Simulation summary

Mg2CdSSe2 [Imm2] by r2SCAN meta-GGA → directionally averaged hole effective mass (harmonic mean) 0.525 mₑ
ordered CdMnS0.5Se1.5 [P1] by HSE06 hybrid DFT → directionally averaged hole effective mass (harmonic mean) 0.799 mₑ, largest on-site spin moment 4.487 μB
SrSc2ZrO6 [P4/mmm] by DFT (PBEsol) (remark: doubtful) → directionally averaged hole effective mass (harmonic mean) 0.911 mₑ
Cd3SbBr3 [Pm] by DFT (PBEsol) → directionally averaged hole effective mass (harmonic mean) 0.184 mₑ, G_H 4.93 GPa, Young's modulus (Voigt–Reuss–Hill average) 12.87 GPa, ν_H 0.305, longitudinal wave speed c_L in a polycrystal 1.964 km s⁻¹
CsBrF6 [R-3m], +1.5% uniaxial strain along [0001] by r2SCAN meta-GGA (remark: doubtful) → directionally averaged hole effective mass (harmonic mean) 5.653 mₑ
LiYbTe2 [Fd-3m] by TASK → directionally averaged hole effective mass (harmonic mean) 0.416 mₑ
C12H4Cl4S4 [P21/c], at 3 GPa by DFT-LDA → directionally averaged hole effective mass (harmonic mean) 4.983 mₑ
Cs2KYBr6 [Fm-3m], +2.4% biaxial strain in the (001) plane by HSE06 hybrid DFT (remark: doubtful) → directionally averaged hole effective mass (harmonic mean) 1.993 mₑ
TaLaN2O [P4mm] by DFT-LDA (remark: doubtful) → directionally averaged hole effective mass (harmonic mean) 0.321 mₑ
Rb2TlBr3 [Immm] by r2SCAN meta-GGA (remark: doubtful) → directionally averaged hole effective mass (harmonic mean) 1.139 mₑ
TaBiCa2O6 [Fm-3m] by TPSS → directionally averaged hole effective mass (harmonic mean) 0.353 mₑ
cubic barium titanate [Pm-3m], at 16 GPa by optB88-vdW (remark: doubtful) → directionally averaged hole effective mass (harmonic mean) 1.058 mₑ
SiF4 (silicon tetrafluoride) [C2/c], +2% biaxial strain in the (001) plane by HSE06+D3 (remark: doubtful) → directionally averaged hole effective mass (harmonic mean) 7.553 mₑ
C2H6Zn [P21/c] by mBEEF (remark: doubtful) → directionally averaged hole effective mass (harmonic mean) 2.168 mₑ
RbBrF [I4/mmm], on the lattice of RbClF by TM → directionally averaged hole effective mass (harmonic mean) 1.980 mₑ
ordered Mg0.6Hg0.4Se0.2Te0.8 [R3m] by r2SCAN meta-GGA → directionally averaged hole effective mass (harmonic mean) 0.227 mₑ
SnHgNa2Se4 [I-42m] by r2SCAN meta-GGA (remark: doubtful) → directionally averaged hole effective mass (harmonic mean) 0.750 mₑ
C7H8N4O [P21] by rMGGAC → directionally averaged hole effective mass (harmonic mean) 2.822 mₑ
Hg6TeS3Se2, sheet, +1.6% biaxial strain in its plane by r2SCAN meta-GGA → directionally averaged hole effective mass (harmonic mean) 0.276 mₑ, strain energy 1.799 meV atom⁻¹, mean normal membrane stress (tension positive) 0.644 N/m
Mg3Cd3SSe5 [P3m1] by DFT (PBEsol) → directionally averaged hole effective mass (harmonic mean) 0.389 mₑ, G_H 14.91 GPa, Young's modulus (Voigt–Reuss–Hill average) 40.75 GPa, elastic stiffness c11 72.58 GPa, elastic stiffness c12 43.68 GPa
MgC2 [P42/mnm], +1.5% biaxial strain in the (110) plane by rSCAN (remark: doubtful) → directionally averaged hole effective mass (harmonic mean) 1.532 mₑ
C12O12Ru4S4 [I-43m], at 4.5 GPa by HSE06 hybrid DFT (remark: doubtful) → directionally averaged hole effective mass (harmonic mean) 4.216 mₑ
ordered Sb2Se1.25S0.25Te1.5 [Cm], +3% uniaxial strain along [100], other dimensions held by r²SCAN+D3(BJ) → directionally averaged hole effective mass (harmonic mean) 0.480 mₑ, strain energy 2.252 meV atom⁻¹, longitudinal stress in uniaxial tension (+) or compression (−) 0.802 GPa
Sr4PBiO [I4mm] by SCAN+rVV10 (remark: doubtful) → directionally averaged hole effective mass (harmonic mean) 0.338 mₑ